{"compound": "AuCu3-type LaPd3", "method": "PBE", "remark": "doubtful", "density of electronic states g(E) within roughly 0.2 eV on either side of the Fermi level [states/eV per atom]": 0.244}